compound	space group	functional	result
WSe2	P-6m2	r2SCAN meta-GGA	powder d 11.1 pm/V; largest d with pump and harmonic polarised alike 16.1 pm/V; Miller ratio 0.014 pm/V
Zn2Cd2TeSe3	C2	r2SCAN meta-GGA	refractive indices for light polarised (along a) 2.602; refractive indices for light polarised (along b) 2.622; refractive indices for light polarised (at θ = 1° from z and φ = 0° from x) 2.632